Simulation summary

| Formula | Space group | Case | Functional | Remark | Result | measured |
|---|---|---|---|---|---|---|
| Ti₂W₅N₈ | Cmmm | - | LDA | - | ρ_calc 11.03 g/cm3; energy relative to competing phases 380 meV per atom; electronic density of states at the Fermi level N(EF) 0.40 per eV per atom | - |
| WMoC | P2₁/c | - | r2SCAN | - | cell volume per atom 12.4 Å^3/atom | - |
| SrLa₃AlN₃ | I4mm | - | r2SCAN | the magnetic order is undecided | magnetization M 0.07 μB/atom | - |
| LiCaLuMg₃N₄ | P1 | - | r2SCAN | - | cell volume per atom 12.3 Å^3/atom | - |
| Sc₂PS | R3̄m | (101̄4) face, slab: large | the study of adsorption in BEEF-vdW (on RPBE's structures) | - | BEEF-vdW ensemble uncertainty in the H adsorption energy 0.23 eV; BEEF-vdW uncertainty in the adsorption energy of CO 0.15 eV; Bayesian error estimate (BEEF-vdW) for the difference in hydrogen and CO adsorption energies 0.14 eV | - |
| Nb₈RuRh₇Ge₈ | F4̄3m | - | r2SCAN | - | magnetization M 0.00 μB/atom | - |
| Hg₃Cd₂Be₅Te₁₀ | C2 | - | DD-r2SCANH with spin-orbit coupling | - | calculated band gap Eg 2.03 eV | - |
| PbSn₃O₈ | P3̄m1 | - | HSE06 | - | calculated band gap Eg 2.79 eV | - |
| AcNi5 | P6/mmm | - | r2SCAN | - | B0 136 GPa | - |
| Ti₃WAl₂Si₆ | Cm | - | r2SCAN | - | modulus of rigidity 114 GPa; Young's modulus 274 GPa | - |
| Ta3Si | P42/n | dilute Hf solute | r2SCAN | - | heat of solution of hafnium on the silicon sublattice 3.14 eV; solution energy of Hf on the Si site at saturation 3.45 eV; change in supercell volume on replacing one silicon atom with hafnium 10.3 Å^3; binding energy E_bind of the Hf–vacancy pair (Hf on the Si sublattice) 0.54 eV | - |
| thallium lead trichloride | Pnma | - | r2SCAN+rVV10 | - | calculated band gap Eg 3.05 eV | - |
| Ir₂₈Zn₂₈B | P3 | - | r2SCAN | - | cell volume per atom 13.8 Å^3/atom | - |
| TlAg₁₂Ga₅B₆O₂₄ | C2 | - | r2SCANh | - | calculated band gap Eg 1.42 eV | - |
| Ga₃Zr₈Si₅Te₈ | Pm | - | r2SCAN | - | ρ_calc 6.21 g/cm3; energy relative to competing phases 45 meV per atom; atomisation energy per atom 4.82 eV per atom; electronic density of states at the Fermi level N(EF) 0.27 per eV per atom | - |
| TiGeSi | Cmcm | - | r2SCAN | - | ρ_calc 5.42 g/cm3; energy relative to competing phases 81 meV per atom; atomisation energy per atom 4.85 eV per atom; electronic density of states at the Fermi level N(EF) 0.28 per eV per atom | - |
| ScAuGe | P6₃mc | (202̄3) face | r2SCAN | - | surface energy per unit area 1.35 J/m^2 | - |
| ordered Hf₀.₅Ti₀.₅Rh | I4/mmm | (101) face | r2SCAN | - | work function 3.62 eV | - |
| Al2Te2Se | Cc | - | HSE06 | - | calculated band gap Eg 2.16 eV | - |
| Li₈Ti₁₂B₃₂Br | R3̄m | - | r2SCAN | - | ρ_calc 3.27 g/cm3; energy relative to competing phases 6 meV per atom; atomisation energy per atom 5.95 eV per atom; electronic density of states at the Fermi level N(EF) 0.12 per eV per atom | - |
| Nd₂Be₂O₅ | C2/c | - | HSE06 | 4f levels left out | calculated band gap Eg 5.66 eV | - |
| ZrIr | P2₁/m | (001) face | r2SCAN | - | surface energy per unit area 1.64 J/m^2 | - |
| bismuth triselenide | P6₃mc | - | r2SCAN+rVV10 | - | ρ_calc 7.43 g/cm3; energy relative to competing phases -73 meV per atom; atomisation energy per atom 3.06 eV per atom | Bi2Se3 (R-3m): density 7.27 g/cm³ (solid at its melting point), cohesive energy 2.62 eV per atom (heats of formation) |
| BaMo₃(OH)S₃ | P2₁/m | - | r2SCAN | - | ρ_calc 5.15 g/cm3; energy relative to competing phases -7 meV per atom; atomisation energy per atom 4.94 eV per atom | - |